First-principles data

rev-vdW-DF2 predicts that the band of the symmetric C-H stretch of CH3 bonded to Si (one mode per cell) at the reacting site after the step O-H* + SiMe2(NMe2)2 → O-SiMe(NMe2)2* + CH4 on alpha-cristobalite SiO2 (101) surface carrying 4.9 × 10¹⁴ single silanols/cm² (1.6 nm² cell) (remark: the product may have lower forms) has a mean length of the stretching bonds of 1.103 Å.
rev-vdW-DF2 gives the band of the Ge-Si stretch of SiH2 bonded to Cl and Ge (one mode per cell) at the reacting site after the step SiH2Cl2(g) → SiH2Cl* + Cl* (at neighbouring atoms of two dimers in one row (bare Ge and bare Ge)) on otherwise H-terminated Si(001)-2×1 (2.4 nm² cell) (remark: the product may have lower forms) a mean length of the stretching bonds of 2.396 Å.